Calculated properties

When tin-doped o-HfO2 (Pbcn), dopant content 6.25% of cation sites (clamped to the polar phase's (001) plane at 0% biaxial strain, in its own lowest orientation, one quasi-random Hf30Sn2O64 cell) is calculated with r2SCAN+rVV10, the mean Bader charge of Sn is 2.61 e, the mean Bader charge of Hf is 2.75 e and the mean Bader charge of O is -1.37 e.